Computed values

Ba2SrRuO5 [Immm] | PBEsol | mean distance from Sr to its 7 nearest neighbours: 2.820 Å